{"formula": "H at the (11-22)[1-100] symmetric tilt grain boundary in hcp Ru", "case": "one solute atom per 0.95 nm²", "xc": "r2SCAN meta-GGA", "remark": "not checked against measurements; the host has moments that may be an artifact", "ΔE_seg,FS from interstitial bulk Ru, minimum-energy site on either fracture surface, negative if bound [eV]": -1.01}
{"formula": "H at the coincidence interface of Ru(0001) with N-terminated WC-type TaN(0001)", "case": "one solute atom per 1.01 nm², matched at 16:13 surface cells, rotated by 13.9°, TaN strained by 2.2% and 2.2%", "xc": "r2SCAN meta-GGA", "remark": "not checked against measurements; an idealized interface, with no sites tried inside the TaN; the fracture surfaces are metastable", "surface segregation energy of an interstitial solute from bulk Ru onto the Ru fracture surface (< 0 when bound) [eV]": -0.96}
{"formula": "C-segregated Ru(0001)/TiN(001) coincidence interface", "case": "one impurity atom per 1.01 nm², near-coincidence match of 16:11 surface cells, in-plane rotation 4.3°, misfit accommodated by straining TiN 3.1% and -0.2%", "xc": "r2SCAN meta-GGA", "remark": "not checked against measurements; an idealized interface, with no sites tried inside the TiN", "surface segregation energy of an interstitial solute from bulk Ru onto the Ru fracture surface (< 0 when bound) [eV]": -1.77}
{"formula": "N at the coincidence interface of Ru(0001) with β-Si3N4(0001)", "case": "one solute atom per 1.58 nm², matched at 25:3 surface cells, rotated by 30°, Si3N4 strained by 2.6% and 2.6%", "xc": "r2SCAN meta-GGA", "remark": "not checked against measurements; an idealized interface, with no sites tried inside the Si3N4; may not be fully relaxed; includes a transfer of charge that parted faces wouldn't have", "surface segregation energy of an interstitial solute from bulk Ru onto the Si3N4 fracture surface (< 0 when bound) [eV]": -0.22}
{"formula": "H at the coincidence interface of Ru(0001) with two sheets of graphene", "case": "one solute atom per 0.82 nm², matched at 13:16 surface cells, rotated by 13.9°, graphene strained by -1% and -1%", "xc": "r2SCAN+rVV10", "remark": "not checked against measurements; an idealized interface, with no sites tried inside the graphene", "free-surface segregation energy from an interstitial site in bulk Ru (negative if bound) (solute on the graphene fracture surface) [eV]": 1.23}
{"formula": "oxygen segregated at the Ru(0001)∥Si-terminated 3C-SiC(111) coincidence interface", "case": "one impurity atom per 0.76 nm², near-coincidence match of 4:3 surface cells, in-plane rotation 30°, misfit accommodated by straining SiC 1.4% and 1.4%", "xc": "r2SCAN meta-GGA", "remark": "not checked against measurements; an idealized interface, with no sites tried inside the SiC; includes a transfer of charge that parted faces wouldn't have", "surface segregation energy of an interstitial solute from bulk Ru onto the SiC fracture surface (< 0 when bound) [eV]": -4.92}